Simulation summary

V2Pd9Zn (No. 123) / r²SCAN / logarithmic derivative of the magnetic moment with respect to volume: 1.81 / modulus of hydrostatic compression: 178 GPa